- monoclinic HfO2 (P21/c), Mg on Hf's site next to Ta on Hf's site, charge -2, spin 1/2, about C1 symmetry, nucleus: Ta with 7 O at 1.98 to 2.25 Å, part of the defect and with the most spin: r2SCAN on HSE06 geometries (remark: transition-metal guests' couplings missed their lab check; the orbital term is left out, and may be large; the isotropic part lacks core polarization; in a test radical the isotropic part was over 25% off the all-electron value) axial component b of the ¹⁸¹Ta hyperfine tensor (A∥ = A_iso + 2b) -57.3 MHz
- HfZrO4 (Pc), C on O's site next to Ta on Hf's site, polar orthorhombic phase, Hf and Zr in alternate (001) planes, charge 0, spin 1/2, on the O site with 2 Hf and 1 Zr at a mean 2.11 Å, about C1 symmetry, nucleus: Ta with 1 C at 1.97 Å and 6 O at 2.04 to 2.26 Å, part of the defect, 1.97 Å from the atom with the most spin: HSE (remark: transition-metal guests' couplings missed their lab check; this charge is never the stable one; the orbital term is left out, and may be large; the isotropic part lacks core polarization; in a test radical the isotropic part was over 25% off the all-electron value) axial component b of the ¹⁸¹Ta hyperfine tensor (A∥ = A_iso + 2b) -11.0 MHz